| compound | space group | case | functional | volume in RPBE [Å³ per atom] | formation energy in RPBE [eV per atom] | largest moment on an atom in RPBE [μB] |
|---|---|---|---|---|---|---|
| Sr₂MnGe₃(PO₄)₆ | P-1 | compare: mixture | RPBE | 13.27 | -1.999 | 4.14 |